Simulation summary

Er5Rh2O12 (C2/m) / Boltzmann equation in r2SCAN (remark: without scattering by electrons or spins) / ratio of the best direction's lattice thermal conductivity to the worst's at 300 K by the Boltzmann equation in r2SCAN 1.63 / lattice thermal conductivity in its worst direction at 300 K by the Boltzmann equation in r2SCAN 6.22 W/(m K) / mean lattice thermal conductivity in r2SCAN at 300 K 8.01 W/(m K)
orthorhombic Ba₂MnS₃ (Pnma, No. 62) / Boltzmann equation in r2SCAN+rVV10 (remark: without scattering by spins) / ratio of the best direction's lattice thermal conductivity to the worst's at 300 K by the Boltzmann equation in r2SCAN 1.75 / lattice thermal conductivity in its worst direction at 300 K by the Boltzmann equation in r2SCAN 1.90 W/(m K) / mean lattice thermal conductivity in r2SCAN with dispersion forces at 300 K 2.48 W/(m K)
tetragonal As₄CdPb₂Zn (I4̄, No. 82) / Boltzmann equation in r2SCAN+rVV10 (remark: without scattering by electrons; metallic, and in good metals electrons carry most of the heat; the lattice part leaves out scattering by electrons, so may be too high) / ratio of the best direction's lattice thermal conductivity to the worst's at 300 K by the Boltzmann equation in r2SCAN 1.11 / lattice thermal conductivity in its worst direction at 300 K by the Boltzmann equation in r2SCAN 7.32 W/(m K) / mean lattice thermal conductivity at 300 K by the Boltzmann equation in r2SCAN 7.87 W/(m K)
monoclinic As₂MnS₄ (C2/m, No. 12) / Boltzmann equation in r2SCAN+rVV10 (remark: without scattering by spins) / ratio of the best direction's lattice thermal conductivity to the worst's at 300 K by the Boltzmann equation in r2SCAN 5.74 / lattice thermal conductivity in its worst direction at 300 K by the Boltzmann equation in r2SCAN 0.70 W/(m K) / mean lattice thermal conductivity in r2SCAN with dispersion forces at 300 K 2.15 W/(m K)